An Al_Si-C_Si pair in Si-I (charge -1, C3v symmetry) was studied in PBEsol at r2SCAN's lattice, where its average C–Si bond length (3 bonds of the defect C, 64-site supercell, single k-point) equals 1.975 Å and its Al-C bond distance at the defect in the 64-site cell with one k-point equals 2.090 Å.